DFT results

Crystal & Space group & Case & Functional & Remark & Result \\
\hline
4H-SiC & - & substitutional Bi on the C site, 4H polytype, C(h) site, q = +1, no phonon-carrier scattering, directionally averaged & HSE06 (partly with r²SCAN force constants) + T-matrix and Boltzmann transport & the same calculation in r2SCAN missed its lab check on dopants that give free carriers; the defect's scattering is probably a little low; rough, as it's largely extrapolated to long waves; from a small supercell, whose images affect the defect strongly & lattice thermal conductivity at 300 K (1e21 defects/cm³) 32.5 W/(m K) \\
wurtzite AlN & P6$_3$mc, hexagonal & interstitial B, charge state +3, free-carrier scattering neglected, defect concentration 1 × 10²⁰ cm⁻³, directionally averaged & HSE06 (partly with r²SCAN force constants) + T-matrix and Boltzmann transport & the same calculation in r2SCAN missed its lab check on dopants that give free carriers; the defect's scattering is probably a little low; from a small supercell, whose images affect the defect strongly & lattice thermal conductivity at 300 K (free paths limited by boundaries to 20 nm) 23.7 W/(m K); lattice thermal conductivity at 300 K (free paths limited by boundaries to 100 nm) 43.4 W/(m K); lattice thermal conductivity at 300 K (free paths limited by boundaries to 1000 nm) 73.5 W/(m K) \\
ZnInGaO$_4$ & R3m, rhombohedral & oxygen monovacancy (V_O), ordered model, O site with 1 Ga and 3 Zn neighbors, q = +2, defect density 1e20 cm⁻³, without phonon-carrier scattering, isotropic average & HSE06 (partly with r²SCAN force constants) + T-matrix and Boltzmann transport & the same calculation in r2SCAN missed its lab check on dopants that give free carriers; the defect's scattering is probably a little low; the real, disordered material conducts heat much less well; a lower structure may have been missed; this charge state may not be the stable one & lattice thermal conductivity at 300 K (free paths limited by boundaries to 20 nm) 4.79 W/(m K); lattice thermal conductivity at 300 K (free paths limited by boundaries to 100 nm) 7.70 W/(m K); lattice thermal conductivity at 300 K (free paths limited by boundaries to 1000 nm) 12.5 W/(m K) \\
diamond (C) & - & substitutional Sc, charge state +1, free-carrier scattering neglected, defect concentration 1 × 10²⁰ cm⁻³ & r²SCAN + T-matrix and Boltzmann transport & this method missed its lab check on dopants that give free carriers; rough, as its electronic state depends on the k-points & lattice thermal conductivity at 300 K (with only the defect's mass change) 754 W/(m K); lattice thermal conductivity at 300 K (with only the defect's force-constant change) 570 W/(m K) \\